DFT results

Formula	Space group	Theory	Ga-site V$_{zz}$ [×10²¹ V/m²]	Asymmetry parameter η of the Ga EFG tensor	Ga quadrupolar coupling constant C$_Q$ (absolute value) [MHz]	Highest nuclear quadrupole resonance frequency of gallium [MHz]
Ga$_2$Ta$_2$Y	I4/mmm	r²SCAN	-1.98	0.00	8.18	4.09